{"compound": "alpha-Al₂O₃", "space_group": "R3̄c, rhombohedral", "system": "zirconium atom occupying an aluminum lattice site complexed with a zinc atom occupying an aluminum lattice site (Zr_Al–Zn_Al), charge -1, spin 1/2, about C1 symmetry, nucleus: Al with 6 O at 1.78 to 2.01 Å, 3.64 Å from the atom with the most spin", "method": "HSE06", "²⁷Al CQ [MHz]": -6.87, "asymmetry parameter η": 0.35, "Voronoi spin population of the atom [electrons]": 0.004, "PAW-sphere s spin population of the atom [electrons]": 0.003, "atomic p spin population ρp (PAW sphere) [electrons]": 0.002, "d contribution to the site's PAW-sphere spin magnetisation [electrons]": 0.001}
{"compound": "0.5 ML O(3-fold hollow)/W(110)-(2×1)", "system": "N atom (in H3N2; bonded to H and N, and to 2 W of the surface) of the adsorbed product of the step N2H4 → NHNH2* + H* (N2H4 dissociates at a bond to H), adsorption density 0.88 nm⁻²", "method": "RPBE ΔSCF on r2SCAN+rVV10 geometries", "remark": "not checked against measurements; the product may have lower forms", "EB(N 1s) + Φ(adsorbate-free surface) − EB(N 1s, N bonded to 2 H and N in N₂H₄ gas) [eV]": -1.51}
{"compound": "Al(C₂H₅)Cl₂* → AlCl₂* + C₂H₅* on the Al/Cu-terminated η2-CuAl(001) surface, indexed with b < c < a", "method": "harmonic transition-state theory on optB88-vdW//rev-vdW-DF2", "remark": "the same calculation in rev-vdW-DF2 missed its lab check on barriers", "base-10 logarithm of the forward reaction rate constant in s⁻¹ at 200 °C": 6.0, "base-10 logarithm of the forward reaction rate constant in s⁻¹ at 300 °C": 7.1, "base-10 logarithm of the forward reaction rate constant in s⁻¹ at 400 °C": 7.9, "log10 of the site-normalized backward rate constant in s⁻¹ at unit coverages, 300 °C": 9.0, "reactive sticking coefficient at 300 °C (log10)": 0.0}
{"compound": "amorphous In-Ga-Zn-O (In:Ga:Zn = 4:1:1)", "system": "O atom (bonded to 2 In and 2 Zn; 2.87 Å from the defect) at an O vacancy with one H 2.6 Å away (charge -1; as H on metal; the missing O was bonded to 3 In and 1 Zn; the metals nearest to the vacant site are Ga at 1.7 Å, In at 1.7 Å, In at 2.5 Å, In at 2.9 Å and Zn at 3.2 Å)", "method": "HSE06 on r2SCAN geometries", "remark": "such values missed their lab check; a learned potential made the glass; metals trap two of the electrons, and in HSE06 such forms are almost never as stable as charge +1", "oxygen-17 quadrupolar coupling C_Q [MHz]": 2.53}
{"compound": "Ni₅Al₃", "space_group": "Cmmm, orthorhombic", "system": "nickel vacancy complexed with the nitrogen interstitial (V_Ni–Nᵢ), Ni vacancy on Wyckoff position 4e, cell setting a < b", "method": "r2SCAN", "remark": "not checked against measurements", "relative formation energy of N (most stable site = 0) under extreme Ni-rich conditions, at which a native defect forms at no energy cost [eV]": 0.51, "relative formation energy of N (most stable site = 0) under extreme Al-rich conditions, at which a native defect forms at no energy cost [eV]": 0.18, "E_f − E_f,min for N sites at mid-range chemical potentials [eV]": 0.34}
{"compound": "Si nitride Si-N bond cleavage by NH₂O⁻ (Si(NH₂)₃-N(SiH₃)₂ cluster, aqueous phase)", "system": "explicit solvation by 3 further H2O, 1 mol dm⁻³ etchant, by an associative mechanism", "method": "ωB97M-V/SMD//B3LYP-D4", "remark": "this method missed its lab check; no saddle was found, so a constrained structure stands in for it", "G_rel of the 1st TS (forming Si–O bond, 25 °C, zero at separated reactants) [kJ mol⁻¹]": 39.8}
{"compound": "Mo₃Al", "space_group": "Pm3̄n, cubic", "system": "B trapped at a vacancy of Al, nearest neighbors of B: 12 Mo", "method": "r2SCAN", "remark": "rough, from a coarse k-mesh", "relaxation volume ΔV_rel [Å3]": -7.2}
{"compound": "loss of H⁺ from [Pd(HSO₄)(H₂O)₃]⁺ to give [Pd(SO₄)(H₂O)₃] in water", "system": "ligand, in any protonation state: sulfate", "method": "ωB97M-V/SMD//B3LYP-D4 with 12 explicit outer waters plus a DLPNO-CCSD(T) correction found without them", "remark": "the same calculation in ωB97M-V/SMD missed its lab check; the method's mean absolute error on like measurements is 1.9 log units; a species often fell apart among outer waters", "−log₁₀ Ka (T = 25 °C)": -6.6}